Within r²SCAN, the (103) surface plane of LaNi2Ge2 in I4/mmm (top layer Ni, then Ge) is found to have a Ni surface-atom displacement along the outward normal, referenced to the slab center of -0.51 angstrom.

Within r²SCAN+rVV10, the (100) surface plane of Cd3ZnSe4 in P-43m (top layer a half layer of Cd, then 2 Se) is found to have a Cd surface-atom displacement along the outward normal, referenced to the slab center of -1.32 angstrom.

Within r²SCAN, the (100) surface plane of CuSi2P3 in Imm2 (top layer CuSi2P3, then CuSi2P3) is found to have a Cu surface-atom displacement along the outward normal, referenced to the slab center of -0.45 angstrom and a Si surface-atom displacement along the outward normal, referenced to the slab center of -0.56 angstrom.

The (10-11) surface plane of Mg2NiCu3 in R-3m (top layer a half layer of Cu, then Mg) was studied in r²SCAN, where its Cu surface-atom displacement along the outward normal, referenced to the slab center equals -0.07 angstrom.